{"compound": "MIM structure with a monoclinic ZrO2(010) dielectric, TiN(001) electrodes and 5.5 × 10¹⁴ cm⁻² of excess O", "system": "Al on Ti's site (1.0 Å outside the electrode's outer plane; nearest its centre are Al at 0.0 Å, O at 1.7 Å and O at 1.8 Å) in a stack", "method": "PBEsol on r2SCAN geometries", "remark": "atoms' shifts narrowly missed their lab check; one small model of the interface; atoms move off their sites", "defect-induced initial-state Ti 2p CLS of a single atom at 3.2 Å from the centre of the defect [eV]": 0.13, "defect-induced initial-state Ti 2p CLS of a single atom at 3.3 Å from the centre of the defect [eV]": -0.11, "defect-induced initial-state O 1s binding-energy shift for one atom 3.4 Å from the defect center (lower-valued of 2 site types at that distance) [eV]": 0.00, "defect-induced initial-state O 1s binding-energy shift for one atom 3.4 Å from the defect center (higher-valued of 2 site types at that distance) [eV]": 0.07, "defect-induced initial-state Zr 3d CLS of a single atom at 3.4 Å from the centre of the defect [eV]": -0.08, "defect-induced initial-state Ti 2p CLS of a single atom at 3.4 Å from the centre of the defect [eV]": -0.14}